First-principles data

PBEsol ΔSCF on r2SCAN+rVV10 geometries run on bare, unpassivated amorphous Al2O3, Cl atom (bonded to Ti; Cl-Ti 2.24 Å) of intact adsorbed TiCl4, 0.90 nm⁻² coverage (remark: its lab check passed, but had no case like this; one small patch, and a learned potential made the glass; at best metastable, as a reacted form is lower) finished: core-level Cl 2p3/2 binding energy (from the vacuum level of the adsorbate-free surface, calibrated to one measured line) = 204.72 eV
r2SCAN meta-GGA run on titanium(III) nitride (Fm-3m, #225), ordered alloy with V on 1 of 8 Ti sites, neutral Ti7VN8 cell of symmetry Fm-3m, in tension along [100], other stresses relaxed finished: transverse strain (along [010], at 1% tensile strain) = -0.2 %, transverse strain (along [010], at 2.5% tensile strain) = -0.4 %, transverse strain (along [010], at 5% tensile strain) = -0.8 %, transverse strain (along [010], at 7.5% tensile strain) = -1.1 %, transverse strain (along [010], at 10% tensile strain) = -1.4 %, transverse strain (along [010], at 12.5% tensile strain) = -1.8 %